Simulation summary

wurtzite GaN (P63mc), Ga on N's site, charge +2, spin 1, about C3v symmetry, nucleus: Ga with 4 Ga at 2.37 to 2.59 Å, part of the defect and with the most spin by DFT-HSE06 -> ⁶⁹Ga quadrupole coupling constant 97.4 MHz, ηQ 0.00, atomic spin population (Voronoi partitioning) 0.749 electrons, atomic s spin population ρs (PAW sphere) -0.006 electrons, p-orbital spin population in the atom's PAW sphere 0.515 electrons, integrated d spin density inside the atomic PAW sphere 0.007 electrons
β-Ga2O3 (#12), Ni incorporated on the Ga sublattice, charge 0, spin 1/2, on the Ga site with 6 O at a mean 2.00 Å, about C1 symmetry, nucleus: Ga with 4 O at 1.81 to 1.87 Å, 3.37 Å from the atom with the most spin by DFT-HSE06 -> ⁶⁹Ga quadrupole coupling constant -17.7 MHz, ηQ 0.80, atomic spin population (Voronoi partitioning) 0.003 electrons, atomic s spin population ρs (PAW sphere) 0.001 electrons, p-orbital spin population in the atom's PAW sphere 0.001 electrons, integrated d spin density inside the atomic PAW sphere 0.001 electrons